formula & space group & functional & result \\
\hline
C$_{30}$H$_{22}$N$_4$O$_8$ & No. 2 & r2SCAN+rVV10 shifted to the HSE06 gap & refractive index at 589 nm (at 32° from a) 1.60; refractive index at 589 nm (at 43° from b) 1.89; refractive index at 589 nm (at 32° from c) 2.06 \\
CoRhPd & No. 156 & r2SCAN meta-GGA & nearest neighbours (Co–Rh) 2.54 Å; nearest neighbours (Co–Pd) 2.63 Å \\